DFT results

| Compound | Space group | Functional | Result |
|---|---|---|---|
| triclinic NiV₃S₆ | P1̄ | r²SCAN | ρλ product along the least favorable axis 80.2 ×10⁻¹⁶ Ω m²; transport spin polarization 100 % |
| tetragonal Pt₅ZnP | P4/mmm | r²SCAN | ρλ product along the least favorable axis 15.2 ×10⁻¹⁶ Ω m² |
| rhombohedral YMg₂CuAu₄ | R3̄m | r²SCAN | ρλ product along the least favorable axis 18.0 ×10⁻¹⁶ Ω m² |
| HfNi9Ga2 | P4/mmm | r²SCAN | ρλ product along the least favorable axis 28.5 ×10⁻¹⁶ Ω m²; transport spin polarization 8 % |
| tetragonal FeCuZn₆ | P4/mmm | r²SCAN | ρλ product along the least favorable axis 28.9 ×10⁻¹⁶ Ω m² |
| TiNiSi-type YbPdSb | - | r²SCAN | ρλ product along the least favorable axis 26.9 ×10⁻¹⁶ Ω m² |
| tetragonal CaNiIrSi₂ | I4̄m2 | r²SCAN | ρλ product along the least favorable axis 17.1 ×10⁻¹⁶ Ω m² |
| tetragonal Sc₅Co₄Rh | P4/mmm | r²SCAN | ρλ product along the least favorable axis 44.1 ×10⁻¹⁶ Ω m² |